cubic Al (aluminum) (Fm-3m, No. 225), substitutional-interstitial Cu-H pair (Cu on the Al site), supercell with 108 lattice sites
functional: DFT (r2SCAN)
Cu-H distance (in the most stable configuration found): 1.80 Å